First-principles data

Formula; Symmetry; System; Functional; Lowest zone-center optical phonon frequency (negative if imaginary) [cm^-1]
CdGa4P4Se; R3m; +3.6% shear strain between [1-100] and [11-20]; PBEsol; 34.97